| Crystal | Case | Functional | Remark | Result |
|---|---|---|---|---|
| anatase TiO2(001) hydroxylated to 4.7 terminal OH groups/nm² | surface Ti atom (bonded to 5 O, and to C of the adsorbate; 1.5 Å below the adsorbate-free surface's top heavy atom) beside intact adsorbed 1,3-dimethylimidazol-2-ylidene, θ = 0.78 nm⁻² | HSE06 ΔSCF on r²SCAN+rVV10 geometries | the real surface's full reconstruction is left out; at best metastable, as a reacted form is lower; less sure for a transition metal in a compound | ΔBE(Ti 2p3/2) vs. the substrate peak -0.25 eV |
| bare (100) face of TiN | surface Ti atom (bonded to 5 N, and to Si of the adsorbate; 0.1 Å below the adsorbate-free surface's top heavy atom) beside intact adsorbed SiCl2, θ = 0.86 nm⁻² | r²SCAN ΔSCF on r²SCAN+rVV10 geometries | its lab check passed, but had no case like this | ΔBE(Ti 2p3/2) vs. the substrate peak -0.12 eV; Ti 2p3/2 XPS shift due to initial-state effects, measured from the substrate's own peak -0.14 eV; final-state relaxation term in BE(Ti 2p3/2) − BE(substrate Ti 2p3/2) 0.02 eV |